DFT results

Crystal, Space group, Case, Theory, Remark, Result
reaction Ir(cod)(Cp)* → Ir(cyclo[CCH2CH2CHCHCH2CH2CH])(Cp)* + H* on Ir(211) precovered with 7.7 NH per nm², -, "1.82 nm² cell, cod: 1,5-cyclooctadiene", optB88-vdW//rev-vdW-DF2, the same calculation in rev-vdW-DF2 missed its lab check on clean surfaces' barriers; the clean surface was searched harder than the layer; it binds differently on the clean surface, "ΔE_a,app (covered − clean), with gas-phase reference states 2.70 eV"
"In-Ga-Zn oxide (amorphous, 2:3:1 metal atomic ratio)", -, "O atom (bonded to 1 In and 2 Ga; 2.86 Å from the defect) at interstitial H (charge -1; as a hydroxyl; nearest metals Ga at 2.5 Å, In at 2.6 Å, In at 2.7 Å, In at 3.0 Å and In at 3.2 Å)", HSE06 on r2SCAN geometries, "such values missed their lab check; a learned potential made the glass; it may ionize in a larger cell; metals trap two of the electrons, and in HSE06 such forms are almost never as stable as charge +1", ¹⁷O quadrupolar coupling constant C_Q 5.53 MHz
bixbyite Dy2O3, -, "Ru on Dy's site, on the 8a site with 6 O neighbours at a mean 2.28 Å", DD-RSH-CAM, less sure for a partly filled d or f shell; the host's gap may be too wide, (+/2+) defect level above the top of the valence band 2.63 eV; (+/2+) defect level below the bottom of the conduction band 4.10 eV; (0/+) defect level above the top of the valence band 3.73 eV; (0/+) defect level below the bottom of the conduction band 2.99 eV; (-/0) defect level above the top of the valence band 4.86 eV; (-/0) defect level below the bottom of the conduction band 1.87 eV
layer of (100)-oriented o-Hf₀.₅Zr₀.₅O₂ with an amorphous SiO₂ underlayer, -, Hf atom (bonded to 7 O at 2.03 to 2.57 Å; 3.7 Å from the defect's centre; 1.0 Å into the orthorhombic Hf0.5Zr0.5O2 from the interface) at an O vacancy with added 2 H (charge +4; 0.7 Å into the amorphous SiO2 from the interface) in a stack, r2SCAN ΔSCF on HSE06 geometries, atoms' shifts narrowly missed their lab check; one small model of the interface; the alloy is an ordered stand-in; the passivant doesn't stay bonded at the defect; the frozen core made Hf's shifts 21% too large in test molecules, Hf 4f BE shift vs. the same atom without the defect 1.38 eV
"In-Ga-Zn oxide (amorphous, 2:1:2 metal atomic ratio)", -, "O vacancy with one H 3.8 Å away (charge 0; as H on metal; the missing O was bonded to 2 In and 1 Zn; the metals nearest to the vacant site are Zn at 1.6 Å, Ga at 1.8 Å, Zn at 2.2 Å, Zn at 3.1 Å and In at 3.1 Å)", HSE06 on r2SCAN geometries, not checked against measurements; a learned potential made the glass; this form is never the stable one in HSE06, "standard deviation σ of the entire In, Ga and H hyperfine pattern in ESR 62.0 mT; square root of the second central moment of the full EPR spectrum due to In, Ga and H hyperfine interactions without the nucleus contributing most 5.2 mT; PR_spin (fraction of cell, ≈160 atoms) 0.041"
otherwise hydrogen-terminated Si(001) 2x1 surface, -, "reaction SiCl3* + H* → SiCl2* + HCl(g) (elimination from an adsorbed fragment; the group's Cl leaves with the other site's H) at neighbouring atoms of two dimers in one row (Si-SiCl3 and Si-H), 2.36 nm² cell", RPBE//r2SCAN+rVV10, "not checked against measurements; a lower path may exist; the path ends above the lowest product, and the step's own rise may be far lower; the path's product lies well above the lowest", "ΔE‡_overall, largest rise from any state to a subsequent one, desorption step included 3.08 eV"
rutile SnO₂, P4₂/mnm, "substitutional Ir impurity at the Sn site (IrSn), charge +1, spin 1, about D2h symmetry, nucleus: Sn with 6 O at 2.05 to 2.15 Å, 3.73 Å from the atom with the most spin, mean of 4 alike", r2SCAN on HSE06 geometries, the isotropic part lacks core polarization, isotropic ¹¹⁹Sn hyperfine coupling constant A_iso 2.58 MHz; axial component b of the tin-119 hyperfine tensor (A∥ = A_iso + 2b) -1.80 MHz
out-diffusion of C toward the ferromagnetic Co(0001) surface, -, "2.1 C atoms/nm², from its most stable site up to 2.15 Å deep to that on the surface", RPBE on rescaled rev-vdW-DF2 geometries, the same calculation in rev-vdW-DF2 missed its lab check, overall electronic energy barrier (w/o ZPVE) 0.97 eV
Si on C's site near the interface of nitrided SiO2 on the polar faces of 4H-SiC, -, "3.1 Å into the 4H-SiC from interface 2, the C face, (000-1), of 4H-SiC against nitrided SiO2, at a site bonded to 4 Si", r2SCAN, one site in one model; the same calculation in HSE06 missed its lab check, position of the 0/-2 charge transition level relative to the valence-band maximum of 4H-SiC 2.14 eV
bare (111) face of Cu₂O, -, "surface Cu atom (bonded to O; 1.1 Å below the adsorbate-free surface's top heavy atom; one of 4 alike) beside reacted 1,3-dimethylimidazol-2-ylidene (turned into C5H8N2O (with O from the slab, with no bond to the surface)), coverage 0.81 per nm²", r2SCAN ΔSCF on r2SCAN+rVV10 geometries, "its lab check passed, but had no case like this; another termination may be more stable; the surface is metastable, as it has a lower form; includes a rearrangement of the slab; other products may be lower; less sure for a transition metal in a compound", Cu 2p3/2 chemical shift referenced to the substrate's own Cu 2p3/2 line 0.18 eV; Cu 2p3/2 BE shift from the substrate line (initial-state part only) 0.14 eV; screening component of the substrate-referenced copper 2p3/2 binding-energy shift 0.04 eV
non-crystalline SiO₂ bearing 4.1 fluorine atoms per nm², -, "etch step (*O)2SiF2 + HF(g) + HF(g) → (*O)SiF3 + *OH + HF(g) (HF breaking the Si-O back bond, with a second HF as the proton's relay; once the site has reacted with 1 HF), at the Si that starts bonded to F at 1.56, F at 1.57, O at 1.60 and O at 1.60 Å, whose 1.60 Å bond breaks, 1.45 nm² cell", transition-state theory on r2SCAN+rVV10, "this method missed its lab check on barriers; a higher saddle may lie on the way; one patch of a glass that a learned potential made; one site of one small amorphous model; the surface is metastable, as it has a lower form", base-10 logarithm of the first-order rate constant in s⁻¹ for reaction of the adsorbed reactant at 25 °C -1.1; base-10 logarithm of the first-order rate constant in s⁻¹ for reaction of the adsorbed reactant at 250 °C 4.3; base-10 logarithm of the first-order rate constant in s⁻¹ for reaction of the adsorbed reactant at 600 °C 7.2
"AlN (wurtzite), Ga content 8.33% and Lu content 8.33% of cation sites", -, "stress-free, one quasi-random Al40Ga4Lu4N48 cell, uniform polarization reversal through the layered hexagonal structure", r2SCAN, not checked against measurements, "energy barrier to polarisation reversal, ΔE_b 245.2 meV per formula unit; E_reversed − E_initial (dopants fixed in place) 2.0 meV per formula unit; spontaneous polarisation along c, taken as half the switched charge 129.0 μC/cm2"